ScTa3Zr2 [P-62m] by MS-B86bl → density of states N(E) averaged over approximately EF ± 0.2 eV 1.302 states/eV per atom
MoAl2 [Cmmm] by HSE06 hybrid DFT → density of states N(E) averaged over approximately EF ± 0.2 eV 0.431 states/eV per atom, Voigt–Reuss–Hill shear modulus 92.44 GPa, E_VRH 231.2 GPa, isotropic Poisson ratio (VRH) 0.250, longitudinal wave speed cL in a polycrystal 7.076 km/s, polycrystalline transverse sound velocity 4.083 km/s
Sc2CoAg [P4/mmm], P = 3 GPa by r2SCAN meta-GGA → density of states N(E) averaged over approximately EF ± 0.2 eV 0.572 states/eV per atom, mean carrier speed at the Fermi energy 4.884 10⁵ m/s, near-EF spin polarization 21.42 %, maximum atom-resolved spin moment 1.318 μB
Cu3Ag [I4/mmm] by r2SCAN meta-GGA → density of states N(E) averaged over approximately EF ± 0.2 eV 0.278 states/eV per atom, mean carrier speed at the Fermi energy 11.52 10⁵ m/s, direction-averaged ωp 9.056 eV, basal-plane Drude plasma energy ħω_p 8.985 eV, mean ρ0 × λ over crystal directions 7.279 10⁻¹⁶ Ω m², resistivity–mean free path product in the basal plane 7.331 10⁻¹⁶ Ω m²
ZrMoCo4 [F-43m] by MS-PBEl → density of states N(E) averaged over approximately EF ± 0.2 eV 1.609 states/eV per atom
B2 CoGa [Pm-3m] by r2SCAN meta-GGA → density of states N(E) averaged over approximately EF ± 0.2 eV 0.628 states/eV per atom, mean carrier speed at the Fermi energy 2.626 10⁵ m/s
Si7C [Amm2], (010) biaxial strain, ε = -1% by MS0 → density of states N(E) averaged over approximately EF ± 0.2 eV 0.051 states/eV per atom
Au2AgZn [P4/mmm] by GGA-PBEsol → density of states N(E) averaged over approximately EF ± 0.2 eV 0.275 states/eV per atom, mean carrier speed at the Fermi energy 10.91 10⁵ m/s, Voigt–Reuss–Hill shear modulus 25.07 GPa, E_VRH 71.09 GPa, elastic stiffness c11 162.7 GPa, elastic stiffness c12 127.3 GPa
SrZn2SnGe [I4mm] by LAK → density of states N(E) averaged over approximately EF ± 0.2 eV 0.220 states/eV per atom
Ba3Y [P-6m2] by r2SCAN meta-GGA → density of states N(E) averaged over approximately EF ± 0.2 eV 1.730 states/eV per atom, direction-averaged ωp 1.853 eV, basal-plane Drude plasma energy ħω_p 2.128 eV, Drude plasma energy ħω_p along the c axis 1.114 eV, mean ρ0 × λ over crystal directions 33.99 10⁻¹⁶ Ω m², resistivity–mean free path product in the basal plane 25.87 10⁻¹⁶ Ω m²
CaAg5Ga [I-4m2] by GGA-PBEsol → density of states N(E) averaged over approximately EF ± 0.2 eV 0.363 states/eV per atom, Voigt–Reuss–Hill shear modulus 19.78 GPa, E_VRH 55.16 GPa, elastic stiffness c11 104.3 GPa, elastic stiffness c12 87.00 GPa, elastic stiffness c13 60.94 GPa
LaNiGe2 [R-3m] by DFT-LDA → density of states N(E) averaged over approximately EF ± 0.2 eV 0.361 states/eV per atom, mean carrier speed at the Fermi energy 5.386 10⁵ m/s
rutile IrO2 by HISS+SOC → density of states N(E) averaged over approximately EF ± 0.2 eV 0.168 states/eV per atom
ordered AlAs0.4Sb0.6 [R-3m], (11-20) biaxial strain, ε = -2% by r2SCAN meta-GGA → density of states N(E) averaged over approximately EF ± 0.2 eV 0.379 states/eV per atom, avg. in-plane stress (+ = tension) -2.442 GPa
B1 InSe, +3% [001] uniaxial strain, lateral dimensions fixed by HSE06 hybrid DFT → density of states N(E) averaged over approximately EF ± 0.2 eV 0.409 states/eV per atom, mean carrier speed at the Fermi energy 9.638 10⁵ m/s, strain-induced change in total energy 4.505 meV/atom, axial stress under uniaxial loading (tensile positive) 1.717 GPa
NiCuAl2 [P3m1] by HSE12+SOC → density of states N(E) averaged over approximately EF ± 0.2 eV 0.268 states/eV per atom, mean carrier speed at the Fermi energy 8.869 10⁵ m/s
Y3GeTe2 [P-3m1] by r2SCAN meta-GGA → density of states N(E) averaged over approximately EF ± 0.2 eV 0.331 states/eV per atom, direction-averaged ωp 3.821 eV, basal-plane Drude plasma energy ħω_p 3.857 eV, Drude plasma energy ħω_p along the c axis 3.748 eV, mean ρ0 × λ over crystal directions 24.03 10⁻¹⁶ Ω m², resistivity–mean free path product in the basal plane 23.63 10⁻¹⁶ Ω m²
Ta2S5 [Cmmm] by HISS → density of states N(E) averaged over approximately EF ± 0.2 eV 0.155 states/eV per atom
PtV2Si2 [P4/mbm] by r2SCAN meta-GGA → density of states N(E) averaged over approximately EF ± 0.2 eV 0.791 states/eV per atom
Ba2AuIn3 [Cm] by DFT-LDA → density of states N(E) averaged over approximately EF ± 0.2 eV 0.677 states/eV per atom
As2O2Se [I4/mmm] by SCAN → density of states N(E) averaged over approximately EF ± 0.2 eV 0.043 states/eV per atom
MgPtPdSi [Pmmm] by mBEEF → density of states N(E) averaged over approximately EF ± 0.2 eV 0.386 states/eV per atom, mean carrier speed at the Fermi energy 7.233 10⁵ m/s
AgIn3 [P4/mmm] by r2SCAN meta-GGA (remark: doubtful) → density of states N(E) averaged over approximately EF ± 0.2 eV 0.333 states/eV per atom
La3In2 [Immm] by rMS-RPBEl → density of states N(E) averaged over approximately EF ± 0.2 eV 0.841 states/eV per atom